Calculated properties

Within RPBE, diffusion of Re along the (10$\bar{1}$2)[1$\bar{2}$10] symmetric tilt GB in hcp Ru (remark: the same calculation in r2SCAN missed its lab check) is found to have a migration barrier of the pair of substitutional Re and a vacancy on Ru sites (along [1-210]) of 2.10 eV and a migration barrier of the pair of substitutional Re and a vacancy on Ru sites (along [10-1-1]) of 2.52 eV.
Re diffusion along the Ru(0001)/Ti-terminated TiN(111) coincidence interface (matched at 16:13 surface cells, rotated by 13.9°, TiN strained by 0.3% and 0.3%) was studied in RPBE (remark: the same calculation in r2SCAN missed its lab check; an idealized interface), where its migration barrier of the pair of substitutional Re and a vacancy on Ru sites (along [2-1-10]) equals 2.68 eV and its migration barrier of the pair of substitutional Re and a vacancy on Ru sites (along [01-10]) equals 2.68 eV.